Computed values

- Mg2SnCl6 (P-31m): r2SCAN+rVV10 calculated lowest direct energy gap with spin–orbit effects 3.68 eV
- Mg4Cu2Zn (R-3m): DFT-r2SCAN wavelength of the dip in R(λ) 660 nm, reflectance at the local minimum of the reflection spectrum 69 %
- PtCu2Zn (Pmmn): DFT-r2SCAN cell volume per atom 12.9 A^3/atom
- ZnInAlTe2Se2 (P1): r2SCAN+rVV10 unsigned quadrupole coupling constant (QCC) of In 31.3 MHz, highest pure quadrupole resonance frequency of indium 5.16 MHz, EFG V_zz (Al) 0.35 ×10²¹ V/m², aluminum electric field gradient (EFG) asymmetry parameter 0.66, unsigned quadrupole coupling constant (QCC) of Al 1.25 MHz, highest pure quadrupole resonance frequency of aluminum 0.351 MHz
- C28H40B2N8Ni (P-1): r2SCAN+rVV10 per-atom electron population of the occupied N(2p) states 3.3, occupied N 2p band centre relative to the VBM -5.75 eV, per-atom electron population of the occupied H(1s) states 0.7, occupied H 1s band centre relative to the VBM -5.56 eV, per-atom electron population of the occupied Ni(3d) states 8.5, occupied Ni 3d band centre relative to the VBM -1.23 eV
- La4Ni3Al16 (P4/mmm): DFT-r2SCAN resistivity × MFP, worst axis 66.3 ×10⁻¹⁶ Ω m²
- Sr4(BO3)2(O2) (P-1): DFT-r2SCAN hole mass 5° off the a-axis 9.8 m_0, hole effective mass m_h* at 5° from [001] 24 m_0
- YRuGe2 (Immm): DFT-r2SCAN EFG V_zz (Ru) -8.33 ×10²¹ V/m², ruthenium electric field gradient (EFG) asymmetry parameter 0.10, unsigned quadrupole coupling constant (QCC) of Ru 92.7 MHz, highest pure quadrupole resonance frequency of ruthenium 27.7 MHz
- ScMn2Ni9 (P4/mmm): DFT-r2SCAN optical absorption per unit volume of a small spherical particle in water between 400 and 700 nm 11 μm²/μm³, optical absorption per unit volume of a small spherical particle in water between 700 and 1350 nm 5.2 μm²/μm³
- BaWN3 (C2): DFT-r2SCAN per-atom electron population of the occupied Ba(5p) states 6.0, occupied Ba 5p band centre relative to the VBM -12.65 eV, per-atom electron population of the occupied W(5d) states 3.7, occupied W 5d band centre relative to the VBM -4.15 eV, per-atom electron population of the occupied N(2p) states 4.0, occupied N 2p band centre relative to the VBM -3.44 eV
- Cs2RbRuO4 (C2): DFT-r2SCAN effective mass of holes in the a direction 6.3 m_0, m_h* (⊥ ab plane) 27 m_0, hole effective mass along the b axis 42 m_0
- RbAgRe2O8 (C2/m): DFT-r2SCAN E_above_hull 39 meV atom⁻¹, E_coh per atom 5.15 eV/atom, theoretical density 5.62 g/cm^3, ΔH_f (incl. SOC) -1.681 eV/atom
- Cs3Mg2CdF9 (P-3m1): DFT-HSE06 calculated smallest valence-to-conduction band separation at the same k-point 7.46 eV, calculated band gap with SOC 7.32 eV
- KAgMnI4 (I-4): r2SCAN with spin–orbit coupling magnetic anisotropy energy density 0.45 MJ/m³, E_MAE 0.76 meV per magnetic atom
- HfIrPt (Cmcm): DFT-r2SCAN Hf 5d projected DOS at the Fermi level (states/eV per Hf atom) 0.45, Ir 5d projected DOS at the Fermi level (states/eV per Ir atom) 0.63, Pt 5d projected DOS at the Fermi level (states/eV per Pt atom) 0.34
- TiCoIrGe (I-4m2): DFT-r2SCAN formation energy per atom -0.53 eV/atom
- Nb3Fe8Ga (P3m1): DFT-r2SCAN per-atom electron population of the occupied Nb(4d) states 4.3, E_F-referenced center of mass of the occupied Nb 4d partial DOS -2.52 eV, per-atom electron population of the occupied Fe(3d) states 6.7, E_F-referenced center of mass of the occupied Fe 3d partial DOS -2.59 eV, per-atom electron population of the occupied Ga(4s) states 1.2, E_F-referenced center of mass of the occupied Ga 4s partial DOS -7.25 eV
- Ti2MnAl3 (P63/mmc): DFT-r2SCAN plasma frequency 1.57 eV, v_F,rms 1.96 ×10⁵ m/s, λ × ρ_0 41.8 ×10⁻¹⁶ Ω m², smallest principal plasma frequency 1.49 eV, maximum plasma frequency 1.73 eV, resistivity scaling figure of merit ρλ for the best axis 35.8 ×10⁻¹⁶ Ω m²
- Sr3Pt4Si2 (C2/m): DFT-r2SCAN resistivity × MFP, worst axis 139 ×10⁻¹⁶ Ω m²
- strontium selenite (P1): DFT-r2SCAN effective hole mass 7° away from the [110] direction 22 m_0
- ZrAu4Zn3 (R-3m): DFT-r2SCAN unscreened intraband plasma energy 5.56 eV, lowest bare plasma energy over all polarisations 5.37 eV, lowest-energy plasmon 12.18 eV, plasmonic FOM (−Re ε/Im ε) at 633 nm 0.53, total solar absorptance of an opaque surface 32 %, visible light transmittance of a 10 nm film 29 %
- Zr7Ag (Fm-3m): DFT-r2SCAN cell volume per atom 22.4 A^3/atom
- Ba6Pd2AgAu (R3): DFT-r2SCAN stiffness coefficient c11 29.9 GPa, stiffness coefficient c12 15.2 GPa, stiffness coefficient c13 15.7 GPa, stiffness coefficient c33 32.0 GPa, stiffness coefficient c44 10.5 GPa, stiffness coefficient c14 -0.6 GPa
- BiCu6S6 (Cm): DFT-r2SCAN plasma frequency 2.61 eV, v_F,rms 2.91 ×10⁵ m/s, λ × ρ_0 21.8 ×10⁻¹⁶ Ω m², smallest principal plasma frequency 1.54 eV, maximum plasma frequency 3.45 eV, resistivity scaling figure of merit ρλ for the best axis 12.5 ×10⁻¹⁶ Ω m²
- Ba2Pd4Sn3Ge (P-4m2): DFT-r2SCAN resistivity × MFP, worst axis 42.2 ×10⁻¹⁶ Ω m²
- potassium chlorate phase II: r2SCAN shifted to the HSE06 gap direct optical absorption onset E_onset at 1 μm⁻¹ 6.75 eV, calculated absorption onset relative to the band gap 0.00 eV, direct optical absorption onset E_onset at 10 μm⁻¹ 7.03 eV, direct contribution to the absorption coefficient at 589 nm 0.00 per μm, theoretical maximum power conversion efficiency of a 0.5 μm thick solar cell from direct absorption 0.0 %
- Al2O3 (P21/c): r2SCAN shifted to the HSE06 gap refractive index n_b at 589 nm 1.69, real part of the refractive index at 589 nm with the electric field 50° off the a axis 1.69, principal index of refraction at λ = 589 nm with vibration direction 34° from c 1.70 [lab value: Al2O3 (sapphire, R-3c): refractive index = 1.765 (single crystal, at 650 nm, in the basal plane, 298 K)]
- La3Cr2N6 (I4/mmm): DFT-r2SCAN per-atom electron population of the occupied N(2p) states 3.9, E_F-referenced center of mass of the occupied N 2p partial DOS -3.24 eV
- Rh2ZnAl (Fm-3m): DFT-r2SCAN first-neighbor distance r(Rh–Al) 2.58 angstrom, first-neighbor distance r(Rh–Zn) 2.58 angstrom
- Mg3Pt4B3 (I-43d): DFT-r2SCAN cell volume per atom 12.9 A^3/atom
- RbSiH5 (Ima2): DFT-r2SCAN m_e* 0.50 m_0
- La2Rh3Ir2B4 (Fmmm): DFT-r2SCAN La 5d projected DOS at the Fermi level (states/eV per La atom) 0.60, La 4f projected DOS at the Fermi level (states/eV per La atom) 0.098, Rh 4d projected DOS at the Fermi level (states/eV per Rh atom) 0.37, Ir 5d projected DOS at the Fermi level (states/eV per Ir atom) 0.17, B 2p projected DOS at the Fermi level (states/eV per B atom) 0.16